Calculations on an O atom (bonded to 1 Ga and 3 Zn; 3.69 Å from the defect) at an O vacancy (charge +2; the missing O was bonded to 4 Zn; nearest metals Zn at 2.4 Å, Zn at 2.5 Å, Zn at 2.7 Å, Zn at 2.8 Å and Zn at 3.2 Å) in amorphous ternary oxide containing gallium and zinc in a mole ratio of 1 to 2 with DFT (r2SCAN) (remark: not checked against measurements; a learned potential made the glass; without the cell's charged background, about 0.2 eV higher per unit of positive charge; with the core hole its sign may differ) yield an O 1s binding energy shift in the initial-state approximation, relative to the O mean in the pristine film of 0.23 eV and an initial-state O 1s core-level binding energy shift relative to the same atom in the defect-free structure of -0.08 eV.
With DFT (r2SCAN), we obtain for an O atom (bonded to 2 In and 2 Zn; 3.68 Å from the defect) at interstitial H (charge +1; as a hydroxyl; nearest metals In at 2.6 Å, Ga at 2.6 Å, In at 2.7 Å, In at 3.1 Å and In at 3.2 Å) in amorphous In-Ga-Zn-O (In:Ga:Zn = 2:1:3) (remark: not checked against measurements; a learned potential made the glass; includes a lasting rearrangement of the glass; without the cell's charged background, about 0.2 eV higher per unit of positive charge; with the core hole its sign may differ) an O 1s binding energy shift in the initial-state approximation, relative to the O mean in the pristine film of -0.35 eV and an initial-state O 1s core-level binding energy shift relative to the same atom in the defect-free structure of -0.05 eV.
Calculations on an O atom (bonded to 1 In and 3 Zn; 3.19 Å from the defect) at an O vacancy (charge 0; the missing O was bonded to 2 In and 2 Zn; nearest metals Zn at 1.7 Å, In at 1.9 Å, In at 2.3 Å, Zn at 2.3 Å and Zn at 2.9 Å) in amorphous ternary oxide containing indium and zinc in a mole ratio of 1 to 5 with DFT (r2SCAN) (remark: not checked against measurements; a learned potential made the glass; it may ionize in a larger cell; with the core hole its sign may differ) yield an O 1s binding energy shift in the initial-state approximation, relative to the O mean in the pristine film of -0.24 eV and an initial-state O 1s core-level binding energy shift relative to the same atom in the defect-free structure of -0.07 eV.
With DFT (r2SCAN), we obtain for an O atom (bonded to 4 Zn; 3.32 Å from the defect) at an O vacancy holding one H (charge -1; as H on metal; the missing O was bonded to 3 In and 1 Zn; nearest metals Zn at 1.8 Å, In at 1.9 Å, Zn at 2.0 Å, In at 2.8 Å and In at 3.7 Å) in amorphous ternary oxide containing indium and zinc in a mole ratio of 1 to 3 (remark: not checked against measurements; a learned potential made the glass; it may ionize in a larger cell; metals trap two of the electrons, and in HSE06 such forms are almost never as stable as charge +1; includes a lasting rearrangement of the glass; without the cell's charged background, about 0.2 eV higher per unit of positive charge; with the core hole its sign may differ) an O 1s binding energy shift in the initial-state approximation, relative to the O mean in the pristine film of 0.09 eV and an initial-state O 1s core-level binding energy shift relative to the same atom in the defect-free structure of 0.08 eV.
With DFT (r2SCAN), we obtain for an O atom (bonded to 2 Ga and 1 Zn; 3.96 Å from the defect) (the higher in shift of 2 such) at interstitial H (charge -1; as a hydroxyl; nearest metals Ga at 2.5 Å, Zn at 2.5 Å, In at 3.0 Å, In at 3.0 Å and Ga at 3.0 Å) in amorphous In-Ga-Zn-O (In:Ga:Zn = 1:3:6) (remark: not checked against measurements; a learned potential made the glass; it may ionize in a larger cell; metals trap two of the electrons, and in HSE06 such forms are almost never as stable as charge +1; without the cell's charged background, about 0.2 eV higher per unit of positive charge; with the core hole its sign may differ) an O 1s binding energy shift in the initial-state approximation, relative to the O mean in the pristine film of 0.02 eV and an initial-state O 1s core-level binding energy shift relative to the same atom in the defect-free structure of -0.19 eV.
Calculations on an O atom (bonded to 4 In; 2.63 Å from the defect) at an O vacancy holding one H (charge -1; as H on metal; the missing O was bonded to 3 In; nearest metals In at 1.8 Å, In at 2.1 Å, In at 2.4 Å, In at 3.4 Å and In at 3.6 Å) in amorphous ternary oxide containing indium and zinc in a mole ratio of 5 to 1 with DFT (r2SCAN) (remark: not checked against measurements; a learned potential made the glass; it may ionize in a larger cell; metals trap two of the electrons, and in HSE06 such forms are almost never as stable as charge +1; without the cell's charged background, about 0.2 eV higher per unit of positive charge; with the core hole its sign may differ) yield an O 1s binding energy shift in the initial-state approximation, relative to the O mean in the pristine film of -0.27 eV and an initial-state O 1s core-level binding energy shift relative to the same atom in the defect-free structure of 0.04 eV.
With DFT (r2SCAN), we obtain for an O atom (bonded to 2 In and 2 Ga; 3.59 Å from the defect) at interstitial H (charge -1; as a hydroxyl; nearest metals In at 2.7 Å, Zn at 2.7 Å, Ga at 2.8 Å, Zn at 2.8 Å and Zn at 3.3 Å) in amorphous In-Ga-Zn oxide (In:Ga:Zn = 5:1:6) (remark: not checked against measurements; a learned potential made the glass; it may ionize in a larger cell; metals trap two of the electrons, and in HSE06 such forms are almost never as stable as charge +1; without the cell's charged background, about 0.2 eV higher per unit of positive charge; with the core hole its sign may differ) an O 1s binding energy shift in the initial-state approximation, relative to the O mean in the pristine film of 0.59 eV and an initial-state O 1s core-level binding energy shift relative to the same atom in the defect-free structure of -0.34 eV.
With DFT (r2SCAN), we obtain for an O atom (bonded to 1 In and 3 Ga; to 1 In and 2 Ga without the defect; 3.98 Å from the defect) at interstitial H (charge -1; as a hydroxyl; nearest metals Ga at 2.6 Å, In at 2.7 Å, Ga at 2.8 Å, Ga at 2.9 Å and Ga at 3.2 Å) in amorphous ternary oxide containing indium and gallium in a mole ratio of 1 to 5 (remark: not checked against measurements; a learned potential made the glass; metals trap two of the electrons, and in HSE06 such forms are almost never as stable as charge +1; includes a lasting rearrangement of the glass; without the cell's charged background, about 0.2 eV higher per unit of positive charge; with the core hole its sign may differ) an O 1s binding energy shift in the initial-state approximation, relative to the O mean in the pristine film of 0.12 eV and an initial-state O 1s core-level binding energy shift relative to the same atom in the defect-free structure of 0.17 eV.
Calculations on an O atom (bonded to 2 Ga and 1 Zn; 2.99 Å from the defect) at an O vacancy holding one H (charge +1; as H on metal; the missing O was bonded to 1 In and 2 Ga; nearest metals Ga at 1.8 Å, Ga at 2.2 Å, In at 3.3 Å, In at 3.4 Å and Ga at 3.5 Å) in amorphous In-Ga-Zn oxide (In:Ga:Zn = 1:2:1) with DFT (r2SCAN) (remark: not checked against measurements; a learned potential made the glass; without the cell's charged background, about 0.2 eV higher per unit of positive charge; with the core hole its sign may differ) yield an O 1s binding energy shift in the initial-state approximation, relative to the O mean in the pristine film of 0.14 eV and an initial-state O 1s core-level binding energy shift relative to the same atom in the defect-free structure of 0.05 eV.
With DFT (r2SCAN), we obtain for an O atom (bonded to 1 In, 1 Ga and 1 Zn; 3.05 Å from the defect) at interstitial H (charge -1; as H on metal; nearest metals In at 1.8 Å, In at 2.1 Å, Zn at 2.2 Å, Zn at 2.4 Å and Zn at 3.2 Å) in amorphous In-Ga-Zn-O (In:Ga:Zn = 1:1:4) (remark: not checked against measurements; a learned potential made the glass; usually not the lowest form at this charge; without the cell's charged background, about 0.2 eV higher per unit of positive charge; with the core hole its sign may differ) an O 1s binding energy shift in the initial-state approximation, relative to the O mean in the pristine film of -0.28 eV and an initial-state O 1s core-level binding energy shift relative to the same atom in the defect-free structure of -0.03 eV.
With DFT (r2SCAN), we obtain for an O atom (bonded to 1 In, 1 Ga and 1 Zn; 2.69 Å from the defect) at interstitial H (charge -1; as a hydroxyl; nearest metals Zn at 2.4 Å, In at 2.5 Å, In at 2.5 Å, Ga at 2.7 Å and Ga at 2.7 Å) in amorphous In-Ga-Zn-O (In:Ga:Zn = 2:3:1) (remark: not checked against measurements; a learned potential made the glass; metals trap two of the electrons, and in HSE06 such forms are almost never as stable as charge +1; without the cell's charged background, about 0.2 eV higher per unit of positive charge; with the core hole its sign may differ) an O 1s binding energy shift in the initial-state approximation, relative to the O mean in the pristine film of -0.50 eV and an initial-state O 1s core-level binding energy shift relative to the same atom in the defect-free structure of -0.05 eV.
Calculations on an O atom (neighbours Ga at 1.84 Å (which has 4 O), Ga at 1.85 Å (4 O), Ga at 2.10 Å (4 O); 2.41 Å from the defect) at interstitial H (charge -1; as H on metal; nearest metals Ga at 1.6 Å, Zn at 1.8 Å, Ga at 2.9 Å, Ga at 3.2 Å and Zn at 3.2 Å) in amorphous ternary oxide containing gallium and zinc in a mole ratio of 2 to 1 with DFT (r2SCAN) (remark: not checked against measurements; a learned potential made the glass; usually not the lowest form at this charge; without the cell's charged background, about 0.2 eV higher per unit of positive charge; with the core hole its sign may differ) yield an O 1s binding energy shift in the initial-state approximation, relative to the O mean in the pristine film of -0.21 eV and an initial-state O 1s core-level binding energy shift relative to the same atom in the defect-free structure of -0.91 eV.
With DFT (r2SCAN), we obtain for an O atom (bonded to 1 In, 1 Ga and 2 Zn; 3.13 Å from the defect) at an O vacancy (charge 0; the missing O was bonded to 1 Ga and 3 Zn; nearest metals Zn at 1.2 Å, Ga at 1.9 Å, Zn at 2.3 Å, Zn at 2.6 Å and Zn at 3.6 Å) in amorphous In-Ga-Zn oxide (In:Ga:Zn = 2:1:2) (remark: not checked against measurements; a learned potential made the glass; with the core hole its sign may differ) an O 1s binding energy shift in the initial-state approximation, relative to the O mean in the pristine film of -0.15 eV and an initial-state O 1s core-level binding energy shift relative to the same atom in the defect-free structure of 0.01 eV.
Calculations on an O atom (bonded to 3 Ga; 3.09 Å from the defect) at interstitial H (charge -1; as a hydroxyl; nearest metals Ga at 2.4 Å, Ga at 2.5 Å, Ga at 2.8 Å, Ga at 3.0 Å and Ga at 3.2 Å) in amorphous Ga-Zn oxide (Ga:Zn = 5:1) with DFT (r2SCAN) (remark: not checked against measurements; a learned potential made the glass; metals trap two of the electrons; includes a lasting rearrangement of the glass; without the cell's charged background, about 0.2 eV higher per unit of positive charge; with the core hole its sign may differ) yield an O 1s binding energy shift in the initial-state approximation, relative to the O mean in the pristine film of -0.12 eV and an initial-state O 1s core-level binding energy shift relative to the same atom in the defect-free structure of 0.17 eV.
Calculations on an O atom (bonded to 2 In and 1 Ga; 3.03 Å from the defect) at an O vacancy holding two H (charge 0; as two H on metals; the missing O was bonded to 2 In and 1 Ga; nearest metals Ga at 1.9 Å, Ga at 2.7 Å, In at 2.9 Å, Ga at 3.2 Å and In at 3.3 Å) in amorphous In-Ga oxide (In:Ga = 1:2) with DFT (r2SCAN) (remark: not checked against measurements; a learned potential made the glass; with the core hole its sign may differ) yield an O 1s binding energy shift in the initial-state approximation, relative to the O mean in the pristine film of -0.55 eV and an initial-state O 1s core-level binding energy shift relative to the same atom in the defect-free structure of -0.04 eV.
With DFT (r2SCAN), we obtain for an O atom (bonded to 3 Ga; 2.62 Å from the defect) at an O vacancy holding one H (charge -1; as H on metal; the missing O was bonded to 1 In, 2 Ga and 1 Zn; nearest metals Ga at 1.7 Å, Zn at 2.1 Å, In at 2.3 Å, Ga at 2.6 Å and Ga at 3.4 Å) in amorphous In-Ga-Zn-O (In:Ga:Zn = 1:4:1) (remark: not checked against measurements; a learned potential made the glass; metals trap two of the electrons, and in HSE06 such forms are almost never as stable as charge +1; includes a lasting rearrangement of the glass; without the cell's charged background, about 0.2 eV higher per unit of positive charge; with the core hole its sign may differ) an O 1s binding energy shift in the initial-state approximation, relative to the O mean in the pristine film of -0.22 eV and an initial-state O 1s core-level binding energy shift relative to the same atom in the defect-free structure of 0.17 eV.
With DFT (r2SCAN), we obtain for an O atom (bonded to 1 In and 2 Ga; 3.37 Å from the defect) at interstitial H (charge +1; as a hydroxyl; nearest metals Ga at 2.4 Å, Ga at 2.6 Å, In at 2.8 Å, In at 3.1 Å and Zn at 3.3 Å) in InGaZnO4 in a low-density amorphous state at 5.24 g/cm³ (remark: not checked against measurements; a learned potential made the glass; includes a lasting rearrangement of the glass; without the cell's charged background, about 0.2 eV higher per unit of positive charge; with the core hole its sign may differ) an O 1s binding energy shift in the initial-state approximation, relative to the O mean in the pristine film of -0.48 eV and an initial-state O 1s core-level binding energy shift relative to the same atom in the defect-free structure of 0.10 eV.
With DFT (r2SCAN), we obtain for an O atom (bonded to 1 Ga and 3 Zn; 3.38 Å from the defect) at an O vacancy (charge 0; the missing O was bonded to 1 Ga and 3 Zn; nearest metals Ga at 1.5 Å, Zn at 1.6 Å, Zn at 2.7 Å, Zn at 2.8 Å and Zn at 3.1 Å) in amorphous Ga-Zn oxide (Ga:Zn = 1:5) (remark: not checked against measurements; a learned potential made the glass; with the core hole its sign may differ) an O 1s binding energy shift in the initial-state approximation, relative to the O mean in the pristine film of 0.37 eV and an initial-state O 1s core-level binding energy shift relative to the same atom in the defect-free structure of -0.15 eV.
With DFT (r2SCAN), we obtain for an O atom (bonded to 3 Ga; 3.33 Å from the defect) at interstitial H (charge -1; as a hydroxyl; nearest metals Ga at 2.4 Å, Ga at 2.6 Å, Ga at 3.0 Å, Ga at 3.4 Å and Ga at 3.4 Å) in amorphous Ga2O3 (remark: not checked against measurements; a learned potential made the glass; metals trap two of the electrons; includes a lasting rearrangement of the glass; without the cell's charged background, about 0.2 eV higher per unit of positive charge; with the core hole its sign may differ) an O 1s binding energy shift in the initial-state approximation, relative to the O mean in the pristine film of -0.33 eV and an initial-state O 1s core-level binding energy shift relative to the same atom in the defect-free structure of 0.23 eV.
Calculations on an O atom (bonded to 3 In and 1 Zn; 3.66 Å from the defect) at an O vacancy (charge 0; the missing O was bonded to 3 In; nearest metals In at 1.6 Å, In at 2.0 Å, In at 2.1 Å, Zn at 3.6 Å and Zn at 3.6 Å) in amorphous ternary oxide containing indium and zinc in a mole ratio of 2 to 1 with DFT (r2SCAN) (remark: not checked against measurements; a learned potential made the glass; with the core hole its sign may differ) yield an O 1s binding energy shift in the initial-state approximation, relative to the O mean in the pristine film of 0.34 eV and an initial-state O 1s core-level binding energy shift relative to the same atom in the defect-free structure of 0.08 eV.
With DFT (r2SCAN), we obtain for an O atom (bonded to 4 In; 3.21 Å from the defect) at an O vacancy with one H 2.5 Å away (charge -1; as H on metal; the missing O was bonded to 4 In; the metals nearest to the vacant site are In at 1.9 Å, In at 2.0 Å, In at 2.0 Å, In at 2.4 Å and In at 3.7 Å) in amorphous In-Ga-Zn-O (In:Ga:Zn = 4:1:1) (remark: not checked against measurements; a learned potential made the glass; the structure isn't a minimum in HSE06; it may ionize in a larger cell; metals trap two of the electrons, and in HSE06 such forms are almost never as stable as charge +1; includes a lasting rearrangement of the glass; without the cell's charged background, about 0.2 eV higher per unit of positive charge; with the core hole its sign may differ) an O 1s binding energy shift in the initial-state approximation, relative to the O mean in the pristine film of -0.19 eV and an initial-state O 1s core-level binding energy shift relative to the same atom in the defect-free structure of 0.02 eV.
Calculations on an O atom (bonded to 1 In and 3 Zn; 3.10 Å from the defect) at an O vacancy holding two H (charge 0; as two H on metals; the missing O was bonded to 1 In and 2 Zn; nearest metals Zn at 2.0 Å, In at 2.0 Å, Zn at 2.3 Å, In at 3.2 Å and Ga at 3.5 Å) in amorphous In-Ga-Zn-O (In:Ga:Zn = 3:1:2) with DFT (r2SCAN) (remark: not checked against measurements; a learned potential made the glass; with the core hole its sign may differ) yield an O 1s binding energy shift in the initial-state approximation, relative to the O mean in the pristine film of -0.32 eV and an initial-state O 1s core-level binding energy shift relative to the same atom in the defect-free structure of 0.21 eV.
Calculations on an O atom (bonded to 3 In and 1 Ga; 2.76 Å from the defect) at an O vacancy (charge +2; the missing O was bonded to 2 In and 1 Ga; nearest metals In at 2.0 Å, In at 2.3 Å, Ga at 2.5 Å, In at 3.1 Å and In at 3.4 Å) in amorphous In-Ga-Zn-O (In:Ga:Zn = 2:1:1) with DFT (r2SCAN) (remark: not checked against measurements; a learned potential made the glass; includes a lasting rearrangement of the glass; without the cell's charged background, about 0.2 eV higher per unit of positive charge; with the core hole its sign may differ) yield an O 1s binding energy shift in the initial-state approximation, relative to the O mean in the pristine film of 1.26 eV and an initial-state O 1s core-level binding energy shift relative to the same atom in the defect-free structure of 0.17 eV.
With DFT (r2SCAN), we obtain for an O atom (bonded to 1 In and 2 Ga; to 2 In and 2 Ga without the defect; 2.52 Å from the defect) at an O vacancy (charge +2; the missing O was bonded to 3 Ga; nearest metals Ga at 2.2 Å, Ga at 2.5 Å, Ga at 2.6 Å, Ga at 2.8 Å and Ga at 3.1 Å) in amorphous In-Ga oxide (In:Ga = 2:1) (remark: not checked against measurements; a learned potential made the glass; the structure isn't a minimum in HSE06; without the cell's charged background, about 0.2 eV higher per unit of positive charge; with the core hole its sign may differ) an O 1s binding energy shift in the initial-state approximation, relative to the O mean in the pristine film of 0.69 eV and an initial-state O 1s core-level binding energy shift relative to the same atom in the defect-free structure of -0.16 eV.
Calculations on an O atom (bonded to 2 In and 2 Ga; 2.85 Å from the defect) at an O vacancy (charge +2; the missing O was bonded to 3 In and 1 Ga; nearest metals In at 2.4 Å, In at 2.4 Å, Ga at 2.5 Å, In at 2.6 Å and Ga at 3.1 Å) in amorphous In-Ga oxide (In:Ga = 1:1) with DFT (r2SCAN) (remark: not checked against measurements; a learned potential made the glass; includes a lasting rearrangement of the glass; without the cell's charged background, about 0.2 eV higher per unit of positive charge; with the core hole its sign may differ) yield an O 1s binding energy shift in the initial-state approximation, relative to the O mean in the pristine film of 0.30 eV and an initial-state O 1s core-level binding energy shift relative to the same atom in the defect-free structure of -0.03 eV.
With DFT (r2SCAN), we obtain for an O atom (bonded to 4 In; 3.24 Å from the defect) at an O vacancy holding one H (charge -1; as H on metal; the missing O was bonded to 4 In; nearest metals In at 2.0 Å, In at 2.3 Å, In at 2.3 Å, In at 2.3 Å and In at 3.6 Å) in amorphous ternary oxide containing indium and gallium in a mole ratio of 3 to 1 (remark: not checked against measurements; a learned potential made the glass; it may ionize in a larger cell; metals trap two of the electrons, and in HSE06 such forms are almost never as stable as charge +1; without the cell's charged background, about 0.2 eV higher per unit of positive charge; with the core hole its sign may differ) an O 1s binding energy shift in the initial-state approximation, relative to the O mean in the pristine film of -0.19 eV and an initial-state O 1s core-level binding energy shift relative to the same atom in the defect-free structure of 0.06 eV.
Calculations on an O atom (bonded to 2 In and 2 Zn; 3.50 Å from the defect) at interstitial H (charge -1; as a hydroxyl; nearest metals Zn at 2.5 Å, Zn at 2.7 Å, In at 2.8 Å, In at 2.8 Å and In at 3.0 Å) in amorphous ternary oxide containing indium and zinc in a mole ratio of 1 to 1 with DFT (r2SCAN) (remark: not checked against measurements; a learned potential made the glass; it may ionize in a larger cell; metals trap two of the electrons, and in HSE06 such forms are almost never as stable as charge +1; without the cell's charged background, about 0.2 eV higher per unit of positive charge; with the core hole its sign may differ) yield an O 1s binding energy shift in the initial-state approximation, relative to the O mean in the pristine film of -0.10 eV and an initial-state O 1s core-level binding energy shift relative to the same atom in the defect-free structure of -0.41 eV.
With DFT (r2SCAN), we obtain for an O atom (bonded to 3 In and 1 Zn; 3.45 Å from the defect) at an O vacancy (charge +2; the missing O was bonded to 2 In and 1 Zn; nearest metals Zn at 1.7 Å, In at 2.5 Å, In at 2.6 Å, In at 3.4 Å and In at 3.5 Å) in amorphous In-Ga-Zn oxide (In:Ga:Zn = 10:1:1) (remark: not checked against measurements; a learned potential made the glass; without the cell's charged background, about 0.2 eV higher per unit of positive charge; with the core hole its sign may differ) an O 1s binding energy shift in the initial-state approximation, relative to the O mean in the pristine film of 0.09 eV and an initial-state O 1s core-level binding energy shift relative to the same atom in the defect-free structure of -0.03 eV.
With DFT (r2SCAN), we obtain for an O atom (bonded to 3 In and 1 Zn; 2.69 Å from the defect) at interstitial H (charge -1; as H on metal; nearest metals Ga at 1.7 Å, In at 1.9 Å, Zn at 2.8 Å, Zn at 2.9 Å and Zn at 3.2 Å) in amorphous In-Ga-Zn-O (In:Ga:Zn = 1:1:2) (remark: not checked against measurements; a learned potential made the glass; usually not the lowest form at this charge; without the cell's charged background, about 0.2 eV higher per unit of positive charge; with the core hole its sign may differ) an O 1s binding energy shift in the initial-state approximation, relative to the O mean in the pristine film of -0.40 eV and an initial-state O 1s core-level binding energy shift relative to the same atom in the defect-free structure of -0.20 eV.
With DFT (r2SCAN), we obtain for an O atom (bonded to 2 In and 2 Zn; 2.60 Å from the defect) at an O vacancy (charge +2; the missing O was bonded to 2 In and 2 Zn; nearest metals Zn at 2.2 Å, In at 2.5 Å, In at 2.6 Å, Zn at 2.7 Å and Zn at 3.1 Å) in amorphous ternary oxide containing indium and zinc in a mole ratio of 1 to 2 (remark: not checked against measurements; a learned potential made the glass; without the cell's charged background, about 0.2 eV higher per unit of positive charge; with the core hole its sign may differ) an O 1s binding energy shift in the initial-state approximation, relative to the O mean in the pristine film of 0.38 eV and an initial-state O 1s core-level binding energy shift relative to the same atom in the defect-free structure of 0.55 eV.
With DFT (r2SCAN), we obtain for an O atom (bonded to 2 In and 2 Zn; to 2 In, 1 Ga and 2 Zn without the defect; 3.25 Å from the defect) at interstitial H (charge -1; as H on metal; nearest metals Zn at 1.8 Å, In at 1.8 Å, In at 2.7 Å, Zn at 3.3 Å and Zn at 3.3 Å) in amorphous In-Ga-Zn-O (In:Ga:Zn = 3:2:1) (remark: not checked against measurements; a learned potential made the glass; usually not the lowest form at this charge; without the cell's charged background, about 0.2 eV higher per unit of positive charge; with the core hole its sign may differ) an O 1s binding energy shift in the initial-state approximation, relative to the O mean in the pristine film of -0.48 eV and an initial-state O 1s core-level binding energy shift relative to the same atom in the defect-free structure of 0.03 eV.
With DFT (r2SCAN), we obtain for an O atom (bonded to 3 In and 1 Zn; 2.77 Å from the defect) at two interstitial H from a split H2 (charge 0; as one H on metal and a hydroxyl; the metals nearest to either H are Zn at 1.7 Å, Zn at 2.0 Å, In at 2.5 Å, In at 2.6 Å and In at 2.6 Å) in amorphous In-Ga-Zn-O (In:Ga:Zn = 5:1:3) (remark: not checked against measurements; a learned potential made the glass; with the core hole its sign may differ) an O 1s binding energy shift in the initial-state approximation, relative to the O mean in the pristine film of 0.21 eV and an initial-state O 1s core-level binding energy shift relative to the same atom in the defect-free structure of -0.08 eV.